polar orthorhombic (Pca21) ZrO2 with C on 3.12% of the cation sites, zero pressure, one Zr31CO64 SQS by r2SCAN (remark: not checked against measurements) → mean optical permittivity 4.95
lanthanum–yttrium co-doped tetragonal HfO2 (P42/nmc), on 6.25% and 6.25% of cation sites respectively, with 3.12% of O sites vacant as compensation, zero pressure, one Hf28La2Y2O62 SQS by HSE06 (remark: not checked against measurements; the tetragonal cell is distorted, and is tetragonal only on average) → mean optical permittivity 4.36
P42/nmc tetragonal ZrO2, Be on 3.12% of cation sites, compensating O vacancies on 1.56% of O sites, zero pressure, one Zr31BeO63 SQS by r2SCAN (remark: not checked against measurements; the cell is held, and may deform if free) → mean optical permittivity 4.98
O-deficient, Er-doped monoclinic ZrO2 (P21/c), 18.8% of cation sites holding Er and 4.69% of O sites empty for charge neutrality, zero pressure, one Zr26Er6O61 SQS by LDA (remark: not checked against measurements) → mean optical permittivity 5.02
monoclinic P21/c Hf0.5Zr0.5O2 co-doped with Al (6.25%) and Ta (6.25%) on the cation sublattice, zero pressure, one Hf14Zr14Al2Ta2O64 SQS by r²SCAN+rVV10 (remark: not checked against measurements) → mean optical permittivity 4.71
polar orthorhombic (Pca21) ZrO2 with Si on 6.25% of the cation sites, with the dopants filling adjacent cation planes in turn, normal to the polar phase's c axis, stress-free, Zr30Si2O64 cell by PBEsol (remark: not checked against measurements) → mean optical permittivity 5.38
tetragonal (P42/nmc) ZrO2 with Li on 6.25% of the cation sites and compensating vacancies on 4.69% of the O sites, stress-free, one quasi-random Zr30Li2O61 cell by HSE06 (remark: not checked against measurements; the tetragonal cell is distorted, and is tetragonal only on average) → mean optical permittivity 4.54
ZrO2 (polar orthorhombic, Pca2_1) co-doped with Gd on 12.5% and Ge on 6.25% of cation sites, with charge-compensating vacancies on 3.12% of the O sublattice, zero pressure, one Zr26Gd4Ge2O62 SQS by LDA (remark: not checked against measurements; the polar phase is strongly distorted) → mean optical permittivity 5.26